{"formula": "Fe2Ge", "sg": "P-3m1", "xc": "r²SCAN", "volume scaling exponent of the magnetic moment": 0.96, "incompressibility K [GPa]": 141}
{"formula": "sulfuryl dichloride", "sg": "Fdd2", "xc": "r2SCAN+rVV10", "atomic volume [Å^3/atom]": 20.7}